{"compound": "one Ti interstitial in porous carbon-doped oxide (SiCOH) with a methyl-to-Si ratio of 2/3", "system": "charge: 0, configurational average over supercells", "method": "r²SCAN", "remark": "the glass is a bond-switching model; charge or spin leaves the guest in some cells; a saddle is unconfirmed", "Bader charge of Ti at the transition state of migration [e]": 1.53, "total magnetic moment at the transition state of migration [μB]": 1.3, "closest-atom distance from Ti in the transition-state configuration for migration [Å]": 1.92, "elastic strain energy of the glass network at the migration transition state [eV]": 9.35}
{"compound": "clean Si-Co-Si trilayer-terminated CoSi2(111)", "system": "Ti atom (bonded to 4 I, and to Co and 3 Si of the surface) of intact adsorbed TiI4, surface coverage 0.91 nm⁻²", "method": "r²SCAN on r²SCAN+rVV10 geometries", "remark": "partly dissociated, with a bond stretched by over 18%; at best metastable, as a reacted form is lower", "Bader effective charge of titanium in the ground state [e]": 1.52, "Bader charge of Ti with the core hole (hole charge included) [e]": 1.13, "Bader electron gain ΔN of the adsorbate in response to core ionization (overestimates the transferred charge)": 1.23}
{"compound": "adsorbate-free Ge(100) with buckled Ge-Ge dimers in a p(2×2) arrangement", "system": "Ti atom (bonded to 4 Cl, and to Ge of the surface) of intact adsorbed TiCl4, surface coverage 0.78 nm⁻²", "method": "r²SCAN on r²SCAN+rVV10 geometries", "Bader effective charge of titanium in the ground state [e]": 1.83}
{"compound": "Ti3AlC(001)/amorphous HfO2/Ti3AlC(001)", "system": "Ti atom (bonded to 1 H at 1.96 Å, 2 C at 2.07 Å and 2 Al at 2.86 to 2.99 Å; bonded to the added H; 2.2 Å into the electrode from the electrode's other outer plane) at interstitial H (4.0 Å into the electrode from the electrode's outer plane) in a stack", "method": "r²SCAN", "remark": "one small model of the interface; the stack's own moments are left out", "Bader atomic charge Q_B(Ti) in the electronic ground state [e]": 1.29}